At the PET-MAD-S 1.6 (machine-learned potential) level, Li3Na3Cl4Br2 (C2/m) shows a bulk modulus of 28 GPa. At the LDA level, GeSi3 (C2/m) shows a bulk modulus of 91 GPa.